Computed values

When neutral V_F (2-fold site) in PdHF6 [C2/m, monoclinic] (vs. pure elements, 32 atoms/cell) is calculated with DFT-r2SCAN (remark: doubtful: it includes the strain energy of another functional's geometry), the formation energy is 2.21 eV.
When neutral v_C (next to 4 Nb and 2 Ta) in TaNb4VC3 [P1, triclinic] (vs. pure elements, 36 atoms/cell) is calculated with DFT-PBEsol, the formation energy is 2.88 eV.
We ran rev-vdW-DF2 on SnSbSe3 [R-3, rhombohedral] and found that its volume is 28.3 Å³/atom.
When Cu_Ag in AgBC4N4 [P-43m, cubic] (1 of 4 replaced) is calculated with DFT-PBEsol, the lattice constant a is 5.605 Å, the mean distance from the doped site to its 4 nearest neighbours is 1.916 Å and the change in volume per atom is -4.399 %.